DFT results

At the DFT (r2SCAN) level, Ca3AgSn12 [P4/mmm] shows an electrons per atom (filled shells, Ag 4d) of 9.9, a band centre from the Fermi level (filled shells, Ag 4d) of -4.78 eV, an electrons per atom (filled shells, Sn 5s) of 1.7, a band centre from the Fermi level (filled shells, Sn 5s) of -6.74 eV, an electrons per atom (filled shells, Sn 5p) of 2.6 and a band centre from the Fermi level (filled shells, Sn 5p) of -2.93 eV. According to r²SCAN+rVV10, ErK3Pr2Te6 [No. 12] has an electrons per atom (filled shells, K 3p) of 6.0, a band centre from the valence band top (filled shells, K 3p) of -13.68 eV, an electrons per atom (filled shells, Pr 5d) of 1.9, an electrons per atom (filled shells, Er 5d) of 1.8, an electrons per atom (filled shells, Te 5s) of 1.7 and a band centre from the valence band top (filled shells, Te 5s) of -10.01 eV. At the r²SCAN+rVV10 level, Ba2CrSe6Ti [No. 164] shows an electrons per atom (filled shells, Se 4p) of 4.8 and a band centre from the Fermi level (filled shells, Se 4p) of -2.36 eV. At the r²SCAN+rVV10 level, C12H10Cl2Cu2N2 [No. 14] shows an electrons per atom (filled shells, N 2p) of 3.2, a band centre from the valence band top (filled shells, N 2p) of -5.85 eV, an electrons per atom (filled shells, H 1s) of 0.6, a band centre from the valence band top (filled shells, H 1s) of -7.15 eV, an electrons per atom (filled shells, Cu 3d) of 9.8 and a band centre from the valence band top (filled shells, Cu 3d) of -0.98 eV.